First-principles data

Sr2Ti6O13 (C2/m) | r2SCAN+U | magnetic moment per atom 0.00 Bohr magnetons per atom